Simulation summary

1. Ba2SnPbO6 (Fm-3m): rev-vdW-DF2 (remark: doubtful: the cell and its end members may not have kept one structure) E_mix (ref. BaSnO3 and BaPbO3, both Pm-3m) 1.811 meV/atom